First-principles data

PBEsol run on LiAg3In2Cl6 (space group C2) (remark: doubtful: the cell and its end members may not have kept one structure) finished: energy relative to the composition-weighted average of Li2InCl3 and Ag2InCl3 in their Immm forms = 3.230 meV atom⁻¹